DFT results

CuYMgP2 (11-20) (space group P3m1), 16.0 Å thick film
functional: rMS-RPBEl
remark: doubtful: it includes the strain energy of another functional's geometry
surface energy: 0.97 J/m2